Calculated properties

Crystal	Space group	Case	Functional	Calculated band gap [eV]
KRuO3	R-3m	-	PBEsol+DMFT	0.00
Zr₄TiC₅	I4/mmm	(110) surface plane, t_film = 6.9 Å	PBEsol	0.00